Calculated properties

Calculations on ZrO in P-62m (at the lattice parameters of TiO) with PBEsol yield a resistivity ρ at 300 K of 10.8 μΩ·cm.
Calculations on LaRu in P63/mmc with PBEsol yield a resistivity ρ at 300 K of 15.9 μΩ·cm.
Calculations on LuLaH4 in P4/nmm (superlattice, 2/2 stacking) with r2SCAN yield a resistivity ρ at 300 K of 22.3 μΩ·cm.
Calculations on W3Ta2Hf in Amm2 with r2SCAN yield a resistivity ρ at 300 K of 15.5 μΩ·cm.
Calculations on MgZr3 in Pmmn with r2SCAN (remark: doubtful) yield a resistivity ρ at 300 K of 111.3 μΩ·cm.
Calculations on GaNiHf in I4mm with r2SCAN yield a resistivity ρ at 300 K of 52.9 μΩ·cm.
Calculations on Nb2TiMo3 in Cmm2 with r2SCAN yield a resistivity ρ at 300 K of 28.3 μΩ·cm.
Calculations on AuTa3 in Cmmm with r2SCAN yield a resistivity ρ at 300 K of 21.9 μΩ·cm.
With r2SCAN, we obtain for Al7Hf in Fm-3m (at the lattice parameters of HfGa7) a resistivity ρ at 300 K of 17.9 μΩ·cm.
With PBEsol, we obtain for AlAuLa in P-62m a resistivity ρ at 300 K of 65.4 μΩ·cm.
Calculations on Zn3YCa2 in P4/mmm with PBEsol yield a resistivity ρ at 300 K of 29.4 μΩ·cm.
Calculations on SnInAu2Ba in I-4m2 with PBEsol yield a resistivity ρ at 300 K of 22.4 μΩ·cm.